Within GGA-PBEsol, the (001) surface of Ag2Cu7 in I4/mmm (thickness t = 15.2 Å) is found to have a work function of 4.52 eV.
Within HSE, the (100) surface of Nb2W2Mo3 in C2/m (thickness t = 5.0 Å) is found to have a work function of 4.04 eV.
Within GGA-PBEsol, the (10-11) surface of TiAg2 in P6/mmm (6.7 Å film) is found to have a work function of 4.52 eV.
The (010) surface of Sr2AgGa in Amm2 (thickness t = 6.8 Å) was studied in r²SCAN, where its work function equals 3.01 eV.
A thin film exposing the (010) face of Ca3Pd (roughly 10 Å in thickness, outermost Ca sites occupied by La) was studied in GGA-PBEsol, where its work function equals 2.69 eV.
The (001) surface of LaAuIn in Pnma (12.3 Å film) was studied in HSE, where its work function equals 3.06 eV.
Within GGA-PBEsol, the (10-10) surface of LaIr2PdAl4 in R-3m (thickness t = 3.7 Å) is found to have a work function of 3.78 eV.
The (001) surface of YNiGeSi in Cmcm (thickness t = 4.0 Å) was studied in r²SCAN, where its work function equals 4.38 eV.